(2×1) Si(001) with H termination everywhere else, band of the twist of BH2 bonded to Ge and Si (one mode per cell) at the reacting site after the step BH3(g) → BH2* + H* (at the two atoms of one dimer (bare Si and bare Ge)), 2.4 nm² cell
functional: PBEsol
remark: the product may have lower forms
harmonic wavenumber: 654 cm-1